First-principles data

CH₃O on a NiSi(010) surface terminated by both Ni and Si atoms (indexed with b < a < c) | rev-vdW-DF2 | shortest bond from adsorbate O to surface Si: 1.67 Å | C-H bond length within the adsorbate: 1.10 Å | C-O bond length within the adsorbate: 1.44 Å
CH3OH adsorbed on Si-terminated tetragonal MoSi2(112) | rev-vdW-DF2 | shortest bond from adsorbate O to surface Si: 2.01 Å | C-H bond length within the adsorbate: 1.10 Å | C-O bond length within the adsorbate: 1.46 Å | O-H bond length within the adsorbate: 0.98 Å